With r²SCAN, we obtain for La2Ni4GaSi (lanthanum nickel gallium silicide) in P-3m1 a La 5d electron count per atom (filled states) of 2.2, a La 5d-band center vs. EF (occupied states) of -2.45 eV, a La 4f electron count per atom (filled states) of 0.2, a La 4f-band center vs. EF (occupied states) of -1.75 eV, a Ni 3d electron count per atom (filled states) of 8.9 and a Ni 3d-band center vs. EF (occupied states) of -2.00 eV.

Calculations on Ti5ZnGa3 intermetallic in P63/mcm with r²SCAN yield a mean Ti Bader volume of 12.1 Å³, a mean Zn Bader volume of 16.7 Å³ and a mean Ga Bader volume of 21.6 Å³.

With HSE06, we obtain for LiLa2WO6 (lithium lanthanum tungsten oxide) in P21/c a calculated energy gap of 1.64 eV.

With r²SCAN, we obtain for MgMoNi14 intermetallic in P4/mmm a bare plasma frequency ωpl of 3.04 eV, an rms Fermi velocity ⟨v_F²⟩^(1/2) of 2.07 ×10⁵ m/s, a ρ0λ product of 14.9 ×10⁻¹⁶ Ω m², a ħω_p,min of 2.21 eV, a plasma frequency along the direction where it is highest of 3.38 eV and a resistivity–mean free path product along the best axis of 12.8 ×10⁻¹⁶ Ω m².

With HSE06, we obtain for Ba2BiRuO6 (barium bismuth ruthenium oxide) in P63/mmc a calculated energy gap of 0.87 eV.

With r²SCAN, we obtain for Ni2RhAl3 intermetallic in P4/mmm a zz component of the Ni electric-field-gradient tensor in its principal axis system of -0.82 ×10²¹ V/m², a Ni quadrupolar asymmetry parameter ηQ of 0.00, a Ni NQCC (absolute value) of 3.19 MHz, a highest zero-field quadrupole resonance frequency of the Ni nuclei of 1.60 MHz, a zz component of the Rh electric-field-gradient tensor in its principal axis system of 3.06 ×10²¹ V/m² and a Rh quadrupolar asymmetry parameter ηQ of 0.00.

With r²SCAN, we obtain for Y7Ir2S2 in Imm2 a wavelength at the reflectance minimum of 430 nm and a reflectance at the dip minimum of 34 %.

Calculations on La3Ni8Zn intermetallic in R3m with r²SCAN yield a zz component of the Zn electric-field-gradient tensor in its principal axis system of -2.09 ×10²¹ V/m², a Zn quadrupolar asymmetry parameter ηQ of 0.00, a Zn NQCC (absolute value) of 6.15 MHz and a highest zero-field quadrupole resonance frequency of the Zn nuclei of 1.85 MHz.

With r²SCAN, we obtain for Na2CrRh2Se6 (sodium chromium rhodium selenide) in C2/m a mean atomic volume of 22.0 Å³ per atom.

Calculations on Sc6NiBi2 intermetallic in P-62m with r²SCAN yield a net magnetization of 0.24 T and a spin polarization at EF of 36 %.

With r²SCAN, we obtain for Ti3VC4 (titanium vanadium carbide) in I4/mmm a bare plasma frequency ωpl of 4.36 eV, an rms Fermi velocity ⟨v_F²⟩^(1/2) of 4.96 ×10⁵ m/s, a ρ0λ product of 13.1 ×10⁻¹⁶ Ω m², a ħω_p,min of 4.32 eV, a plasma frequency along the direction where it is highest of 4.45 eV and a resistivity–mean free path product along the best axis of 12.2 ×10⁻¹⁶ Ω m².

Calculations on BaHgPdF6 (barium mercury palladium fluoride) in C2 with r²SCAN yield a me* of 2.30 m_0.

Calculations on Ca3Ni2Rh2As4 (calcium nickel rhodium arsenide) in P-3m1 with r²SCAN yield a reflectivity (450 nm) of 41 %, a reflectivity (550 nm) of 51 %, a reflectivity (633 nm) of 42 % and a reflectivity (650 nm) of 41 %.

Calculations on K3In3SnBr8 in R-3m with r2SCAN + spin-orbit coupling yield a magnitude of the valence-band spin splitting of 0.00 meV, a valence-band spin-splitting coefficient α of 0.00 eV Å, a spin splitting of the conduction band of 0.00 meV and a conduction-band spin-splitting coefficient α of 0.00 eV Å.

Calculations on LaRh6P4 (lanthanum rhodium phosphide) in P-6m2 with r²SCAN yield a reflectivity (450 nm) of 53 %, a reflectivity (550 nm) of 49 %, a reflectivity (633 nm) of 49 % and a reflectivity (650 nm) of 48 %.

With r²SCAN, we obtain for AmCm3Zr4O14 in R-3m a mean atomic volume of 13.8 Å³ per atom.